Simulation summary

YAg16In15Se16S16 in C2
functional: HSEsol
total magnetic moment per atom: 0.00 Bohr magnetons per atom

NaAg7Cd4Si4Te8Se8 in P1
functional: r²SCAN+rVV10
total magnetic moment per atom: 0.00 Bohr magnetons per atom

L12 ScAl3 in Pm-3m
functional: MS2
total magnetic moment per atom: 0.00 Bohr magnetons per atom

TiNbB2 in Amm2
functional: r²SCAN+rVV10
total magnetic moment per atom: 0.00 Bohr magnetons per atom

V5Ge in Cmmm
functional: GGA-PBEsol
total magnetic moment per atom: 0.00 Bohr magnetons per atom

sulvanite Cu3NbSe4
functional: r²SCANh
total magnetic moment per atom: 0.00 Bohr magnetons per atom

Ca8N5 in F-43m
functional: r²SCAN+rVV10
remark: the magnetic order is undecided
total magnetic moment per atom: 0.08 Bohr magnetons per atom

Sc3Te2Se in C2/m
functional: r²SCAN+rVV10
total magnetic moment per atom: 0.00 Bohr magnetons per atom

BaLa2ZnO5 in I4/mcm
functional: r²SCAN0
total magnetic moment per atom: 0.00 Bohr magnetons per atom

BaO2·8H2O in C2/c
functional: r²SCAN
total magnetic moment per atom: 0.00 Bohr magnetons per atom

Ge32PoSe31 in Pm-3m
functional: r²SCAN
total magnetic moment per atom: 0.00 Bohr magnetons per atom

Be8Cd8Ge16AsP31 in P1
functional: r²SCANh
total magnetic moment per atom: 0.00 Bohr magnetons per atom

Nb6InAl in Pm-3
functional: r²SCAN
total magnetic moment per atom: 0.00 Bohr magnetons per atom

TaFeSi in Pnma
functional: LDA
total magnetic moment per atom: 0.00 Bohr magnetons per atom

Zr3Tc3SiP2 in P-62m
functional: r²SCAN
total magnetic moment per atom: 0.00 Bohr magnetons per atom

Mg4Al3 in P6/mmm
functional: r²SCAN
total magnetic moment per atom: 0.00 Bohr magnetons per atom

HfMnGe in P-62m
functional: r²SCAN
total magnetic moment per atom: 0.94 Bohr magnetons per atom

Sr2CaAg in Pnma
functional: r²SCAN
total magnetic moment per atom: 0.00 Bohr magnetons per atom

V2B in I4/mcm
functional: r²SCAN
total magnetic moment per atom: 0.00 Bohr magnetons per atom

Pb4SnS5 in R-3m
functional: r²SCAN+rVV10
total magnetic moment per atom: 0.00 Bohr magnetons per atom

wurtzite InP
functional: r²SCAN+rVV10
total magnetic moment per atom: 0.00 Bohr magnetons per atom

In3SbTe3 in Cm
functional: r²SCAN+rVV10
total magnetic moment per atom: 0.00 Bohr magnetons per atom

CeAuAl3 in I4mm
functional: r²SCAN
remark: the magnetic order is undecided
total magnetic moment per atom: 0.00 Bohr magnetons per atom

Ca3Al2O6 in P2_1
functional: r²SCAN
total magnetic moment per atom: 0.00 Bohr magnetons per atom

MnSi2 in P4/mmm
functional: OFR2
total magnetic moment per atom: 0.00 Bohr magnetons per atom

Ca2AgZn3 in Cm
functional: r²SCAN+rVV10
total magnetic moment per atom: 0.00 Bohr magnetons per atom

Mg4Ni in I4/m
functional: revTPSS
total magnetic moment per atom: 0.00 Bohr magnetons per atom

AgIn2AsSe2 in I-4m2
functional: r²SCAN+rVV10
total magnetic moment per atom: 0.00 Bohr magnetons per atom

ScTi2N in Cmmm
functional: r²SCAN
total magnetic moment per atom: 0.00 Bohr magnetons per atom

Y3GaC3 in Pmma
functional: r²SCAN+rVV10
total magnetic moment per atom: 0.00 Bohr magnetons per atom

wurtzite LiCl
functional: r²SCAN
total magnetic moment per atom: 0.00 Bohr magnetons per atom

Mg7ReO6(O2)5 in P1
functional: r²SCAN
total magnetic moment per atom: 0.04 Bohr magnetons per atom